Simulation summary

With DFT (PBE), we obtain for CdHgSSe (space group P3m1) (remark: doubtful: it includes the strain energy of another functional's geometry) an E_form of -0.4 eV atom⁻¹.
Calculations on In4AlPAs4 (space group Cm) with SevenNet-l3i5 (machine-learned potential) yield an E_form of -0.3 eV atom⁻¹.
Calculations on lead strontium titanium oxide (PbSrTi2O6) (space group P4/mmm) with DFT (PBEsol) yield an E_form of -2.8 eV atom⁻¹.
With DFT-LDA, we obtain for lead hafnium titanium oxide (Pb2HfTiO6) (space group P4/mmm) (remark: doubtful: it includes the strain energy of another functional's geometry) an E_form of -2.8 eV atom⁻¹.
With rev-vdW-DF2, we obtain for GeSnO2 (space group P4mm) an E_form of -1.3 eV atom⁻¹.
Calculations on aluminum cobalt nitride (Al3CoN) (space group R3m) with PET-OMat-S (machine-learned potential) yield an E_form of -0.2 eV atom⁻¹.
With DFT-LDA, we obtain for gallium tantalum germanide (GaTaGe2) (space group P6_3mc) (remark: doubtful: it includes the strain energy of another functional's geometry) an E_form of 0.3 eV atom⁻¹.
Calculations on ZrTa intermetallic (space group Pm-3m) with DFT (PBE) (remark: doubtful: it includes the strain energy of another functional's geometry) yield an E_form of 0.2 eV atom⁻¹.
Calculations on La2CoO4 (space group I4/mmm) with DFT (PBE) (remark: doubtful: it includes the strain energy of another functional's geometry) yield an E_form of -2.6 eV atom⁻¹.
With DFT (PBEsol), we obtain for tungsten molybdenum selenide (WMoSe6) (space group P4mm) an E_form of 0.2 eV atom⁻¹.
With TPSS, we obtain for LiPtInGa intermetallic (space group F-43m) an E_form of -0.5 eV atom⁻¹.
Calculations on SrPb intermetallic (space group Cmcm) with PET-MAD-S 1.6 (machine-learned potential) yield an E_form of -0.7 eV atom⁻¹.
Calculations on tantalum niobium phosphide (Ta2Nb3P5) (space group R-3m) with DFT (PBEsol) yield an E_form of -0.6 eV atom⁻¹.
Calculations on lithium calcium indium oxide (LiCa2InO4) (space group P4/mmm) with PBE+rVV10L (remark: doubtful: it includes the strain energy of another functional's geometry) yield an E_form of -2.0 eV atom⁻¹.
With PBE+D3(BJ), we obtain for lead zinc iodide (Pb2ZnI6) (space group P3m1) an E_form of -0.8 eV atom⁻¹.
With DFT (PBE), we obtain for hafnium niobium sulfide (Hf3NbS8) (space group P-4m2) an E_form of -1.1 eV atom⁻¹.